Calculated properties

Hf adatom on free-standing monolayer 2H-WS<sub>2</sub>; rev-vdW-DF2 (remark: the same atoms are lower as another defect; not checked against measurements); neutral-defect formation energy with μ_Hf from hcp Hf 4.43 eV
substitutional CH on the S site in freestanding single-layer 1T-HfS<sub>2</sub>; r²SCAN+rVV10 (remark: depends on the cell's size; not checked against measurements); formation energy when neutral (from graphite, H2 gas and α-S) 3.94 eV
monoclinic HfO<sub>2</sub>, space group P21/c, doped with calcium (3.12% of cation sites) and containing 1.56% compensating oxygen vacancies, ε<sub>xx</sub> = ε<sub>yy</sub> = -2% referred to the polar phase's (001) plane, this phase's own lowest-energy orientation, one SQS realization, Hf<sub>31</sub>CaO<sub>63</sub>; DFT-LDA (remark: not checked against measurements); pseudocubic short-axis length 4.881 angstrom; intermediate pseudocubic lattice parameter 5.082 angstrom; longest pseudocubic lattice parameter 5.312 angstrom
hafnium zirconate in Pc, N incorporated on the O sublattice (N<sub>O</sub>), ordered alloy, ground-state structure in each charge state; DD-r²SCAN (remark: the supercell may bias an open shell's anisotropy; not checked against measurements); dE_f/dε_∥ ((001) biaxial strain, tension positive, charge state +2, E<sub>F</sub> = E<sub>VBM</sub>) -87 meV/%; strain derivative of the defect formation energy under uniaxial tension along [100], charge state +2, Fermi level at the VBM -21 meV/%
reaction SiC* → C* + Si* on Si-terminated C54-TiSi2(111); rev-vdW-DF2; TS C···Si distance (bond cleavage) 3.44 angstrom; abs(ν<sub>imag</sub>) at the TS, rigid slab 84 cm⁻¹; Bader charge on the adsorbate in the transition state (net) -2.25 e; zero-point energy correction to the forward activation energy -0.02 eV
CCO adsorbed on Ir(211); r²SCAN+rVV10//rev-vdW-DF2 (remark: the same calculation in rev-vdW-DF2 missed its lab check); ΔE<sub>form</sub> with CH<sub>4</sub>, H<sub>2</sub>O and H<sub>2</sub> gases as the energy reference 2.87 eV
a-In-Zn-O (cation ratio In:Zn = 2:1), O atom (bonded to 2 In and 1 Zn at 1.98 to 2.19 Å), quenched structure 2, no defects; LAK on r²SCAN geometries (remark: such values missed their lab check; a learned potential made the glass; the sign means little, as η is near 1); ¹⁷O NMR quadrupolar coupling parameter C_Q -2.50 MHz
antipolar orthorhombic (Pbca) ZrO<sub>2</sub> doped with 18.8 cat.% Al, charge-compensated by oxygen vacancies on 4.69% of the O sites, zero pressure, one Zr<sub>26</sub>Al<sub>6</sub>O<sub>61</sub> SQS; r²SCAN+rVV10 (remark: not checked against measurements; the polar phase is strongly distorted); energy relative to the polar o-phase (Pca2_1) -12.2 meV per formula unit
Ru adatom on a free-standing 1H-MoS<sub>2</sub> monolayer with two neighbouring V_S2 column vacancies, top and bottom S missing in each; rev-vdW-DF2 on r²SCAN+rVV10 geometries (remark: the same calculation in r2SCAN+rVV10 missed its lab check); E<sub>sheet</sub> + E<sub>free</sub> atom − E<sub>sheet</sub>+atom at the most stable site 5.32 eV; relative energy of the permeation transition state (reference: isolated atom) -4.09 eV; most favorable site energy, adatom on the perfect sheet as reference -2.12 eV; energy of the penetration transition state referenced to the adatom on the pristine sheet -0.90 eV
a-InGaZnO (In:Ga:Zn = 2:3:1), In atom (bonded to 6 O; 3.78 Å from the defect) at interstitial H (charge -1; as H on metal; nearest metals In at 1.8 Å, Ga at 1.8 Å, Zn at 2.8 Å, Ga at 3.0 Å and In at 3.1 Å); HSE06 on r²SCAN geometries (remark: such values missed their lab check, which had only other elements; a learned potential made the glass; usually not the lowest form at this charge); ¹¹⁵In quadrupolar coupling constant C_Q 198 MHz
TiO<sub>2</sub>(101) (anatase, clean surface), ordered monolayer of the phosphonic acid C11H25O3P (R-PO(OH)2 → RPO3H* + H*, R = undecyl, H* on a surface anion), molecules packed at 3.45 per nm², 2 to a cell; BEEF-vdW on rev-vdW-DF2 geometries (remark: not checked against measurements); reaction energy per molecule relative to the uncoated surface and gas-phase molecules (negative = favorable) -2.33 eV
the gas-phase dissociative electron attachment e⁻ + SnOF2 → SnF2 + O⁻; ωB97M-V//ωB97X-D3(BJ) (remark: not checked against measurements); thermochemical threshold at 0 K 0.33 eV
Rh(CH<sub>2</sub>CHCH)(ads) on Rh(111); RPBE//rev-vdW-DF2 (remark: the same calculation in rev-vdW-DF2 missed its lab check); E<sub>form</sub> (ref. Rh(s), CH<sub>4</sub>(g), H<sub>2</sub>(g)) 4.43 eV
a Si dangling bond (backed by three Si) near the interface of Si2N2O on Si(001), 1.0 Å into the Si from interface 2; TASK (remark: one site in one model; shallow levels aren't counted); charge state of lowest formation energy with E<sub>F</sub> at the silicon valence band edge 0.00 e; charge state of lowest formation energy at the Si conduction band minimum -1 e
CH<sub>3</sub>CH<sub>2</sub>CH<sub>2</sub>CH<sub>3</sub>* → CH<sub>3</sub>CH<sub>2</sub>CH<sub>2</sub>CH<sub>2</sub>* + H* on Ru(10-15); RPBE//rev-vdW-DF2 (remark: the reactant is unbound in this method, so this means little); intrinsic activation energy of the surface step, from the adsorbed reactant 0.72 eV
WOBr* → WO* + Br* on W(110); rev-vdW-DF2; TS W···Br distance (bond cleavage) 3.35 angstrom; abs(ν<sub>imag</sub>) at the TS, rigid slab 63 cm⁻¹; Bader charge on the adsorbate in the transition state (net) -1.00 e; zero-point energy correction to the forward activation energy -0.01 eV
a-Ga-Zn-O (cation ratio Ga:Zn = 5:1), Ga atom (bonded to 4 O; 3.20 Å from the defect) at interstitial H (charge -1; as a hydroxyl; nearest metals Ga at 2.5 Å, Ga at 2.6 Å, Ga at 2.6 Å, Ga at 2.7 Å and Ga at 2.8 Å); r2SCAN meta-GGA (remark: such values missed their lab check; a learned potential made the glass; metals trap two of the electrons, and in HSE06 such forms are almost never as stable as charge +1); ⁷¹Ga C_Q 15.4 MHz; electric field gradient asymmetry parameter 0.64
the reaction NbCp(CO)4* + H* → Nb(CO)4* + CpH* on Si-terminated NbSi2(10-12); harmonic transition-state theory on RPBE//rev-vdW-DF2 (remark: the saddle is only one stage's, and another may be higher; the barrier may be far too high, as the path may not begin at the reactant's lowest pose; DFT didn't follow the whole path); log10 of the forward rate coefficient in s⁻¹ per surface site at 200 °C, for unit coverages of the reactants -3.8; log10 of the forward rate coefficient in s⁻¹ per surface site at 300 °C, for unit coverages of the reactants -0.7; log10 of the forward rate coefficient in s⁻¹ per surface site at 400 °C, for unit coverages of the reactants 1.5
amorphous Si3N4 with 4.3 NH2 and 4.3 NH per nm², reaction [C2F3O2]* + Ru(tmm)(CO)3 → [C2F3O2]Ru(tmm)(CO)2* + CO (Ru(tmm)(CO)3 = tricarbonyl(trimethylenemethane)ruthenium) at a full inhibitor layer of CF3COOH (bound by CF3COOH + NH2* → C2O2F3* + NH3; 3.4 per nm²), less one molecule per cell,, 1.16 nm² cell; HSE06-D3(BJ)//r²SCAN+rVV10 (remark: not checked against measurements; an unconfirmed saddle; its edge-sharing tetrahedra may be unusually reactive; one patch of a glass that a learned potential made; the slab has a lower form); transition-state energy relative to the separated reactants 1.20 eV; ΔE‡ (from the adsorbed state) 1.86 eV
CuCl2(001), reaction Cu* + NH3(g) → Cu(NH3)* at a top Cu atom (originally bonded to 4 Cl), 1.67 nm² cell; HSE06-D3(BJ)//r²SCAN+rVV10 (remark: not checked against measurements; a lower magnetic state may exist); reaction energy ΔE for taking up the ligand -0.09 eV
bare Mo(110) versus amorphous Si3N4 with 4.3 NH2 and 4.3 NH per nm², initial uptake of bis(ethylbenzene)molybdenum after the inhibitor aniline (100 Pa; a full layer wherever it stays), precursor at 10 Pa; transition-state theory on rev-vdW-DF2//r²SCAN+rVV10 (no better than guessing on published processes) (remark: this method missed its lab check on sticking probabilities; first steps on ideal surfaces, not a film's selectivity; one patch of a glass that a learned potential made; the slab has a lower form; this approach missed its lab check on selectivity; uptake on Mo(110) is rough; uptake on Si3N4 is rough); orders of magnitude by which uptake on Mo(110) is faster than on Si<sub>3</sub>N<sub>4</sub> at 150 °C -7.7; orders of magnitude by which uptake on Mo(110) is faster than on Si<sub>3</sub>N<sub>4</sub> at 250 °C -6.1; orders of magnitude by which uptake on Mo(110) is faster than on Si<sub>3</sub>N<sub>4</sub> at 350 °C -4.9
wurtzite Al0.67Sc0.33N with In on 2.08% of the cation sites, stress-free, one quasi-random Al31Sc16InN48 cell; HSE06 on r²SCAN+rVV10 geometries (remark: this method missed its lab check); theoretical band gap (counting any defect levels) 4.65 eV
a-InGaZnO (In:Ga:Zn = 1:3:2), Zn atom (bonded to 4 O; to 5 O without the defect; 2.53 Å from the defect) at an O vacancy (charge +2; the missing O was bonded to 2 In, 1 Ga and 1 Zn; nearest metals Ga at 2.1 Å, In at 2.3 Å, Zn at 2.5 Å, In at 2.7 Å and Ga at 3.6 Å); r2SCAN meta-GGA (remark: not checked against measurements; a learned potential made the glass; includes a lasting rearrangement of the glass; without the cell's charged background, about 0.2 eV higher per unit of positive charge; with the core hole its sign may differ); initial-state contribution to the Zn 1s binding energy shift from the average over Zn atoms in the defect-free film 0.26 eV; Zn 1s binding energy shift without final-state effects, relative to the same atom in the absence of the defect 0.29 eV
BP in F-43m, perfect screw dislocation, Burgers vector 1/2⟨110⟩, line along ⟨110⟩, lowest core structure found, dipole array with cores 16 Å apart; r2SCAN meta-GGA (remark: not checked against measurements); minimum bond angle in the dislocation core 86 °; maximum bond angle at the dislocation core 129 °; minimum Voronoi atomic volume deviation from the bulk value in the core region -6.0 %; max. ΔV/V<sub>bulk</sub> of the atomic Voronoi cells at the core 11.2 %